DFT results

Formula, Theory, Bulk modulus B [GPa], experimental value
zinc-blende AlP, r2SCAN+rVV10, 92, bulk modulus 95 GPa